DFT results

At the SevenNet-l3i5 (machine-learned potential) level, Ba$_{2}$NiO$_{4}$ in Fd-3m, No. 227 shows a min. optical phonon freq. at Γ (imag. as negative) of -50.71 cm⁻¹. According to MACE-MPA-0 (machine-learned potential), SrIn6Zn4 in P-6m2 has a min. optical phonon freq. at Γ (imag. as negative) of 30.03 cm⁻¹. According to SevenNet-0 (machine-learned potential), LiAuCl$_{2}$ in R-3m, No. 166 has a min. optical phonon freq. at Γ (imag. as negative) of 72.06 cm⁻¹. At the rev-vdW-DF2 level, Ag$_{2}$SnCl$_{6}$ in R-3, No. 148 shows a min. optical phonon freq. at Γ (imag. as negative) of 20.01 cm⁻¹. At the SevenNet-0 (machine-learned potential) level, HfMgTi$_{2}$As$_{2}$ in I4mm, No. 107 shows a min. optical phonon freq. at Γ (imag. as negative) of 89.33 cm⁻¹. At the PET-OMat-S (machine-learned potential) level, Fe$_{4}$Pd$_{4}$Ni$_{5}$ in I4/m, No. 87 shows a min. optical phonon freq. at Γ (imag. as negative) of 95.65 cm⁻¹. At the DFT (PBEsol) level, Mg4S2SeTe in P3m1 shows a min. optical phonon freq. at Γ (imag. as negative) of 34.77 cm⁻¹, a mean high-frequency relative permittivity of 4.775 and a long-wavelength refractive index n$_{∞}$ averaged over polarisation directions of 2.185. According to DFT (PBEsol), BaZnS$_{2}$O$_{8}$ in P-3, No. 147 has a min. optical phonon freq. at Γ (imag. as negative) of 85.36 cm⁻¹, a mean high-frequency relative permittivity of 2.894, a long-wavelength refractive index n$_{∞}$ averaged over polarisation directions of 1.701 and an optical birefringence (extraordinary minus ordinary) of -0.010. At the PET-MAD-S 1.6 (machine-learned potential) level, Nb$_{4}$InGaC$_{2}$ in P-6m2, No. 187 shows a min. optical phonon freq. at Γ (imag. as negative) of 62.04 cm⁻¹. According to MACE-MPA-0 (machine-learned potential), Mg$_{2}$La$_{3}$LuO$_{8}$ in Amm2, No. 38 has a min. optical phonon freq. at Γ (imag. as negative) of -187.9 cm⁻¹. According to DFT (PBEsol), LiCrTe$_{2}$ in P-3m1, No. 164 has a min. optical phonon freq. at Γ (imag. as negative) of 114.1 cm⁻¹. According to PET-OMat-S (machine-learned potential), La6YSe8 in Fm-3m has a min. optical phonon freq. at Γ (imag. as negative) of 63.65 cm⁻¹. According to MACE-MPA-0 (machine-learned potential), V8Re in I4/mmm has a min. optical phonon freq. at Γ (imag. as negative) of 126.2 cm⁻¹. At the MACE-MPA-0 (machine-learned potential) level, BeMgHgSe$_{3}$ in Cm, No. 8 shows a min. optical phonon freq. at Γ (imag. as negative) of 42.07 cm⁻¹. At the SevenNet-l3i5 (machine-learned potential) level, Zr3VIn2C2 in P3m1 shows a min. optical phonon freq. at Γ (imag. as negative) of 45.46 cm⁻¹. According to DFT (PBEsol), HfNb$_{6}$P$_{4}$ in P-6m2, No. 187 has a min. optical phonon freq. at Γ (imag. as negative) of 50.13 cm⁻¹. According to HSE06+D3, SiH$_{8}$ in I-4m2, No. 119 (external pressure of 1 GPa) has a min. optical phonon freq. at Γ (imag. as negative) of 79.88 cm⁻¹. At the DFT (PBEsol) level, EuCu in P63/mmc shows a min. optical phonon freq. at Γ (imag. as negative) of 21.26 cm⁻¹. At the rev-vdW-DF2 level, CaSnBr4 in C2/m shows a min. optical phonon freq. at Γ (imag. as negative) of 31.67 cm⁻¹. According to PET-OMAD-S (machine-learned potential), ZrTi$_{5}$AlSb$_{2}$ in Amm2, No. 38 has a min. optical phonon freq. at Γ (imag. as negative) of 82.75 cm⁻¹. At the DFT (r2SCAN) level, LiSb$_{3}$O$_{8}$ in P2$_{1}$/c, No. 14 shows a min. optical phonon freq. at Γ (imag. as negative) of 63.36 cm⁻¹, a mean high-frequency relative permittivity of 4.064 and a long-wavelength refractive index n$_{∞}$ averaged over polarisation directions of 2.016. According to EAM (force field), Ti$_{4}$NiAg in P4/mmm, No. 123 has a min. optical phonon freq. at Γ (imag. as negative) of 78.78 cm⁻¹. According to DFT (PBEsol), SrMg$_{2}$Cd$_{2}$ in I4/mmm, No. 139 has a min. optical phonon freq. at Γ (imag. as negative) of 71.47 cm⁻¹. According to DFT (PBEsol), YAu$_{3}$O$_{6}$ in C2/m, No. 12 has a min. optical phonon freq. at Γ (imag. as negative) of 73.36 cm⁻¹. According to MACE-MPA-0 (machine-learned potential), W$_{3}$Co$_{2}$Cu$_{3}$ in P-62m, No. 189 has a min. optical phonon freq. at Γ (imag. as negative) of 74.84 cm⁻¹. According to rVV10, CH$_{2}$ClI in Pna2$_{1}$, No. 33 has a min. optical phonon freq. at Γ (imag. as negative) of 14.68 cm⁻¹. At the DFT (PBEsol) level, CrTiSiC$_{3}$ in P3m1, No. 156 shows a min. optical phonon freq. at Γ (imag. as negative) of 81.84 cm⁻¹. At the PET-MAD-S 1.6+D3(BJ) (machine-learned potential) level, Ga$_{2}$IBr in C2/m, No. 12 shows a min. optical phonon freq. at Γ (imag. as negative) of 15.42 cm⁻¹. According to PET-OMAD-S (machine-learned potential), Na2GeI4 in I4/mmm has a min. optical phonon freq. at Γ (imag. as negative) of -61.04 cm⁻¹. At the PET-OMAD-S (machine-learned potential) level, Ge$_{7}$STe$_{6}$ in R-3m, No. 166 shows a min. optical phonon freq. at Γ (imag. as negative) of -86.78 cm⁻¹. According to DFT (r2SCAN), WMn$_{4}$Al in F-43m, No. 216 (remark: doubtful) has a min. optical phonon freq. at Γ (imag. as negative) of 161.0 cm⁻¹. At the PET-OMat-S (machine-learned potential) level, CrV3P4 in Pm shows a min. optical phonon freq. at Γ (imag. as negative) of 183.0 cm⁻¹.